First-principles data

With PBE, we obtain for hexagonal lithium chloride in P63/mmc, #194 a magnetic moment per atom of 0.00 Bohr magnetons per atom. Calculations on tetragonal CrGa2HgCl8 in P-4, #81 with r2SCAN+U yield a magnetic moment per atom of 0.00 Bohr magnetons per atom.